r²SCAN molecular dynamics predicts that one impact of a neutral 25 eV Kr atom on amorphous SiO2 with a free OH surface concentration of 1.4 × 10¹⁴ cm⁻² (normal impact, in-plane distance from the aim point 0.34 Å for O (depth 0.6 Å) and 1.46 Å for Si (depth 1.2 Å), sample at 0 K, depths referenced to the topmost host atom, negative outward) (remark: one trajectory, not a mean; a learned potential made the glass) has a nearest-neighbor distance of the projectile at t = 1.3 fs of 3.46 Å, a nearest-neighbor distance of the projectile at t = 10.3 fs of 2.79 Å, a nearest-neighbor distance of the projectile at t = 19.3 fs of 2.17 Å, a nearest-neighbor distance of the projectile at t = 28.3 fs of 1.90 Å, a nearest-neighbor distance of the projectile at t = 29.8 fs of 1.92 Å and a nearest-neighbor distance of the projectile at t = 43.2 fs of 2.10 Å.

r²SCAN molecular dynamics gives one impact of a neutral 25 eV Ar atom on Si(111) bearing one H on each top Si atom, 7.8 per nm² of these then exchanged for F (incident at 0° to the surface normal, trajectory 1.72 Å from F (height 1.6 Å above the top) and 1.72 Å from a top-level Si, 0 K slab, depth zero at the host's highest atom and increasing inward) (remark: one trajectory, not a mean) a nearest-neighbor distance of the projectile at t = 39.3 fs of 1.61 Å, a nearest-neighbor distance of the projectile at t = 45.3 fs of 1.81 Å, a nearest-neighbor distance of the projectile at t = 109.6 fs of 2.84 Å, a nearest-neighbor distance of the projectile at t = 157.6 fs of 2.90 Å, a nearest-neighbor distance of the projectile at t = 205.6 fs of 3.00 Å and a nearest-neighbor distance of the projectile at t = 253.6 fs of 3.59 Å.

r²SCAN molecular dynamics gives one impact of a neutral 35 eV Ar atom on bare (0001) surface of β-Si3N4 in a reconstructed form (normal impact, in-plane distance from the aim point 1.78 Å for N (depth 0.8 Å) and 0.46 Å for Si (depth 1.9 Å), sample at 0 K, depths referenced to the topmost host atom, negative outward) (remark: one trajectory, not a mean) a nearest-neighbor distance of the projectile at t = 34.5 fs of 2.11 Å, a nearest-neighbor distance of the projectile at t = 51.3 fs of 2.22 Å, a nearest-neighbor distance of the projectile at t = 68.5 fs of 2.26 Å, a nearest-neighbor distance of the projectile at t = 84.7 fs of 2.50 Å, a nearest-neighbor distance of the projectile at t = 115 fs of 3.47 Å and a nearest-neighbor distance of the projectile at t = 130.1 fs of 3.75 Å.